First-principles data

Measurements on unstrained Pd (Fm-3m) find a resistivity of 10.8 μΩ cm (293 K). Within DFT (r2SCAN), fcc palladium (uniaxial [111] strain of +1.6%) is found to have a bulk resistivity at room temperature of 9.5 uOhm cm.
Experimentally, LuFeO3 (orthorhombic perovskite, Pnma) has an optical gap of 2.06 eV (powder, UV-visible absorbance). LuFeO3 (R-3c, rhombohedral) was studied in HSE12s (remark: doubtful), where its calculated electronic band gap equals 3.13 eV.